First-principles data

A lattice Sb atom given an initial recoil energy in diantimony tritelluride (tetradymite, 6 Te neighbours, 140 atoms, 0 K, r2SCAN+rVV10 lattice, kick direction [-0.38 -0.62 1 0.15], 31° off the nearest bond, impact parameter 1.5 Å at the Te atom 2.6 Å downstream, one simulation after a 7.57 eV kick) was studied in r2SCAN molecular dynamics (remark: an atom ends near the limit at which its site counts as vacant), where its number of surviving Sb vacancies equals 1 and its number of surviving Te vacancies equals 0.00.